Simulation summary

At the r2SCAN with HSE06 band edges level, Mg on Na's site in Na2CaZrSi2O7F2 in P21/c (site 4e at 0.11 0.07 0.12, in the growth that favours it most) shows a formation energy in the +1 charge state with the Fermi level at the valence band maximum of -4.16 eV, a formation energy in the 0 charge state with the Fermi level at the valence band maximum of 1.75 eV and a formation energy in the -1 charge state with the Fermi level at the valence band maximum of 9.44 eV.